Computed values

Within r2SCAN on r2SCAN+rVV10 geometries, a surface W atom (bonded to 14 W; 3.4 Å below the surface's top heavy atom; one of 16 alike) of W(110), with half a layer of O in threefold hollows (2×1) is found to have a Bader effective charge of tungsten in the ground state of 0.04 e, a Bader charge of W with the core hole (hole charge included) of -0.65 e and a peak-to-peak variation of the initial-state tungsten 4f7/2 shift among like atoms of 0.05 eV.